Computed values

Formula	System	Method	Remark	Result
hydroxylated α-Al₂O₃(1-102) (4.1 terminal OH/nm², 4.1 bridging OH/nm²)	surface O atom (bonded to H and Al, and to Hf of the adsorbate; 0.1 Å above the adsorbate-free surface's top heavy atom; one of 2 alike) beside the adsorbed product of the step O-H* + HfCl4 → O-HfCl3* + HCl, coverage 0.82 per nm²	PBEsol ΔSCF on r2SCAN+rVV10 geometries	its lab check passed, but had no case like this; the product may have lower forms	binding energy Eb of the oxygen 1s level with respect to the vacuum level of the surface without adsorbates (calibrated to one measured line) 537.10 eV; ΔEB(O 1s) relative to the substrate line 1.24 eV
clean (0001) surface of ruthenium	O atom (bonded to H and C, and to Ru of the surface; donating an H bond to O) of intact adsorbed acetylacetone (enol), coverage 0.99 per nm²	RPBE ΔSCF on r2SCAN+rVV10 geometries	its lab check passed, but had no case like this	O 1s XPS peak position on a Fermi-referenced binding-energy scale calibrated with one measured line 532.62 eV
uncovered (100) face of Si₀.₅Ge₀.₅, reconstructed into asymmetric dimers with primitive (2×2) periodicity	O atom (bonded to H and C) of intact adsorbed acetic acid, coverage 0.82 per nm²	HSE06 ΔSCF on r2SCAN+rVV10 geometries	one random arrangement of the alloy; less sure, as electrons probably drifted into a level that the hole pulls down	binding energy Eb of the oxygen 1s level with respect to the vacuum level of the surface without adsorbates (calibrated to one measured line) 539.02 eV
clean (110) surface of molybdenum	O atom (bonded to C, and to 3 Mo of the surface) of intact adsorbed EtCOOH, coverage 0.89 per nm²	r2SCAN ΔSCF on r2SCAN+rVV10 geometries	its lab check passed, but had no case like this	O 1s XPS peak position on a Fermi-referenced binding-energy scale calibrated with one measured line 531.76 eV
clean Si(100)-p(2×2) surface with asymmetric dimers	O atom (in Cl2MoO; bonded to Mo, and to Si of the surface) of reacted MoOCl4 (split into Cl2MoO (on Si) and 2 × Cl (on Si)), coverage 0.85 per nm²	r2SCAN ΔSCF on r2SCAN+rVV10 geometries	its lab check passed, but had no case like this; other products may be lower; less sure, as electrons probably drifted into a level that the hole pulls down	binding energy Eb of the oxygen 1s level with respect to the vacuum level of the surface without adsorbates (calibrated to one measured line) 536.42 eV
amorphous layers of HfO₂ and SiO₂ between TiN(001) contacts with 1.7 × 10¹⁴ cm⁻² of additional oxygen	added O atom (bonded to 6 Ti at 2.14 to 2.23 Å; 4.2 Å into the electrode from the electrode's outer plane against the amorphous HfO2) at O on N's site (4.2 Å into the electrode from the electrode's outer plane against the amorphous HfO2) in a stack	LAK ΔSCF on r2SCAN geometries	atoms' shifts narrowly missed their lab check; one small model of the interface	Fermi-level-referenced O 1s binding energy (calibrated with one measured line) 531.53 eV
AlN(10-10), with one NH2 on each top Al and one H on each top N	O atom (in C4H10AlO; bonded to C and Al; accepting 2 H bonds from N) of the adsorbed product of the step N-H* + AlMe2(OiPr) → N-AlMe(OiPr)* + CH4, coverage 1.08 per nm²	PBEsol ΔSCF on r2SCAN+rVV10 geometries	its lab check passed, but had no case like this; the product may have lower forms	binding energy Eb of the oxygen 1s level with respect to the vacuum level of the surface without adsorbates (calibrated to one measured line) 535.38 eV
fluorinated wurtzite ZnO(0001), with 5.6 bridging F per nm²	surface O atom (bonded to 4 Zn; 2.0 Å below the surface's top heavy atom; one of 6 alike)	PBEsol ΔSCF on r2SCAN+rVV10 geometries	its lab check passed, but had no case like this; the slab has an unscreened polarization field	O 1s CEBE (vs. vacuum, calibrated to one measured line) 535.97 eV
bare non-crystalline InGaZnO₄	surface O atom (bonded to Ga, and to C of the adsorbate; level with the adsorbate-free surface's top heavy atom) beside intact adsorbed hexafluoroacetylacetone (enol), coverage 0.86 per nm²	PBEsol ΔSCF on r2SCAN+rVV10 geometries	its lab check passed, but had no case like this; one small patch, and a learned potential made the glass; at best metastable, as a reacted form is lower; a bond of the surface opens	binding energy Eb of the oxygen 1s level with respect to the vacuum level of the surface without adsorbates (calibrated to one measured line) 537.73 eV; ΔEB(O 1s) relative to the substrate line 1.64 eV
trimethylsilylated α-cristobalite SiO₂(101) (2.4 OSiMe3/nm², 2.4 OH/nm²)	O atom (bonded to O and Si of the surface; accepting an H bond from O) of adsorbed atomic O, coverage 0.61 per nm²	r2SCAN ΔSCF on r2SCAN+rVV10 geometries	its lab check passed, but had no case like this; one of several forms of this termination; at best metastable, as a reacted form is lower; a bond of the surface opens; less sure, as electrons probably drifted into a level that the hole pulls down	binding energy Eb of the oxygen 1s level with respect to the vacuum level of the surface without adsorbates (calibrated to one measured line) 538.30 eV; ΔEB(O 1s) relative to the substrate line 1.04 eV; final-state contribution to the O 1s core-level shift relative to the substrate peak -0.64 eV
bare NiAl(110)	O atom (bonded to C; O-C 1.14 Å; one of 2 alike) of intact adsorbed Ni(CO)4, coverage 1.08 per nm²	PBEsol ΔSCF on r2SCAN+rVV10 geometries	its lab check passed, but had no case like this; partly dissociated, with a bond stretched by over 18%; at best metastable, as a reacted form is lower	O 1s XPS peak position on a Fermi-referenced binding-energy scale calibrated with one measured line 533.10 eV
clean (001) face of HfO₂ in the monoclinic phase	surface O atom (bonded to H and 2 Hf; donating an H bond to Br; 0.1 Å above the adsorbate-free surface's top heavy atom) beside reacted HBr (split into Br (on Hf) and H (on O)), coverage 0.95 per nm²	PBEsol ΔSCF on r2SCAN+rVV10 geometries	its lab check passed, but had no case like this; the surface is metastable, as it has a lower form; other products may be lower	binding energy Eb of the oxygen 1s level with respect to the vacuum level of the surface without adsorbates (calibrated to one measured line) 537.48 eV; ΔEB(O 1s) relative to the substrate line 1.30 eV
bare Cu(111)	O atom (bonded to S) of intact adsorbed MeSO3H, coverage 1.14 per nm²	PBEsol ΔSCF on r2SCAN+rVV10 geometries	its lab check passed, but had no case like this	O 1s XPS peak position on a Fermi-referenced binding-energy scale calibrated with one measured line 532.20 eV
bare TiN(100)	O atom (bonded to H and C, and to Ti of the surface) of intact adsorbed CF3COOH, coverage 0.86 per nm²	PBEsol ΔSCF on r2SCAN+rVV10 geometries	its lab check passed, but had no case like this; at best metastable, as a reacted form is lower	O 1s XPS peak position on a Fermi-referenced binding-energy scale calibrated with one measured line 533.61 eV
metal-insulator-metal structure with Ru(0001) electrodes and an amorphous Al₂O₃ dielectric	O atom (bonded to 3 Al at 1.78 to 1.97 Å and 1 Ru at 2.22 Å; 2.2 Å into the amorphous Al2O3 from the electrode's outer plane) in a stack	LAK ΔSCF on r2SCAN geometries	atoms' shifts narrowly missed their lab check; one small model of the interface; the stack has a lower, rebuilt form; the oxide's binding energies are probably too high	Fermi-level-referenced O 1s binding energy (calibrated with one measured line) 531.03 eV
nitrided GeO₂ on (001) germanium	mean line of the regular O atoms inside the amorphous GeO2 in a stack	r2SCAN ΔSCF on HSE06 geometries	one small model of the interface	XPS binding energy of O 1s from the germanium valence-band edge, calibrated to a single measured peak 531.48 eV